First-principles data

crystal, system, method, remark, adsorption energy (negative if bound) [eV]
"SiMe4 adsorbed on Si(111), with one CH3 on each top Si atom", molecularly adsorbed at 0.87 per nm², ωB97M-V//r2SCAN+rVV10, not checked against measurements, -0.32
octafluorocyclobutane adsorbed on β-Si3N4(0001) with 6.0 OH and 6.0 NH per nm², "coverage 0.67 per nm², intact", r2SCAN+rVV10, "not checked against measurements; the surface is metastable, as it has a lower form", -0.55